Computed values

pristine (100) surface of TiN, trimethylamine adsorbed, 1.16 nm² cell
functional: r2SCAN+rVV10
shortest adsorbate–surface N–Ti distance (N of the adsorbate, Ti of the surface): 2.45 Å
Bader charge of the adsorbate: -0.02 e

attack by H3PO4(aq) on the SiON model cluster Si(NH2)(OH)2-OSiH3 with rupture of the Si–O bond, 3 further explicit waters, etchant at 1 mol/L, associative path
functional: ωB97M-V/SMD//B3LYP-D4
remark: this method missed its lab check
complexation free energy at 25 °C (reactant complex minus separated reactants): -0.3 kJ/mol
free energy of intermediate 1 (adduct) at 25 °C with respect to the separated reactants: -35.9 kJ/mol
second-intermediate free energy referenced to the free reactants (adduct, 25 °C): 23.7 kJ/mol
ΔG(TS3, Si–O cleavage) vs. separated reactants at 25 °C: 31.6 kJ/mol
ΔG(separated reactants → product complex) at 25 °C: 17.7 kJ/mol

a free-standing (-111) film of 2 cation layers cut from monoclinic (P21/c) HfO2, in-plane lattice relaxed, with areas as cut, bare
functional: LDA on r2SCAN+rVV10 geometries
remark: not checked against measurements
surface energy per unit area (mean of both faces): 1.25 J/m^2
energy difference E − Em (m: bulk monoclinic P21/c phase): 850.5 meV per cation
size of the vacuum-level shift from one face to the other: 0.00 eV

OH-terminated a-MoO3 (4.1 OH/nm²) as a model for molybdenum native oxide, reaction [C6H6N]* + HfCl4 → Cl* + [C6H6N]HfCl3 at a full inhibitor layer of aniline (bound by aniline + OH* → C6H6N* + H2O; 2.7 per nm²), less one molecule per cell,, 1.46 nm² cell
functional: optB88-vdW//r2SCAN+rVV10
remark: not checked against measurements; a structure isn't fully relaxed; one patch of a glass that a learned potential made
energy of the separated products relative to the separated reactants: 1.11 eV

germanium in Fd-3m, #227, H interstitial at an extrinsic (111) SF, charge +1, relative to its lowest site in the bulk
functional: PBEsol on rescaled r2SCAN geometries (VASP)
remark: not checked against measurements
segregation energy at a site with 2 germanium neighbours, 1.7 Å from the fault centre: -0.029 eV
segregation energy at a site with 2 germanium neighbours, 3.3 Å from the fault centre: -0.099 eV

Ru atom inserted into amorphous Si3N4, charge -1, Fermi level at mid-gap, mean over cells' lowest sites
functional: r2SCAN meta-GGA
remark: not checked against measurements; a learned potential made the glass; the guest binds to a flaw of the glass in some cells
insertion energy relative to bulk Ru: 2.36 eV
insertion energy relative to an isolated Ru atom: -3.91 eV

gas-phase ion-pair formation e⁻ + EtSH → CH3CHSH⁺ + H⁻ + e⁻, parent molecule: ethanethiol
functional: ωB97M-V//ωB97X-D3(BJ)
remark: not checked against measurements
thermodynamic threshold energy at 0 K: 10.04 eV

a single Si adatom on Ag(111)
functional: DFT (PBEsol)
remark: the same calculation in r2SCAN+rVV10 missed its lab check on barriers
adatom migration barrier for hopping in the most favorable direction: 0.093 eV
E_exch, barrier for swapping with a top-layer atom: 0.670 eV